Simulation summary

With DFT (r2SCAN), we obtain for AlV4Mo5 (P4/mmm) (on the lattice of AlNb4Mo5) a density of states within about 0.2 eV of the Fermi energy of 1.141 states/eV per atom.

Calculations on Ni2Te (Cmcm) (on the lattice of Ni2Se) with optB88-vdW yield a density of states within about 0.2 eV of the Fermi energy of 0.961 states/eV per atom.

With LAK, we obtain for TiCo4Al5 (P4/mmm) a density of states within about 0.2 eV of the Fermi energy of 0.365 states/eV per atom.

Calculations on TaCu4Al3 (P4/mmm) with DFT-PBEsol yield a density of states within about 0.2 eV of the Fermi energy of 0.239 states/eV per atom, a polycrystalline shear modulus in the Voigt-Reuss-Hill approximation of 74.14 GPa, a Hill-averaged Young's modulus of 191.2 GPa, a C11 of 221.4 GPa, a C12 of 117.7 GPa and a C13 of 125.6 GPa.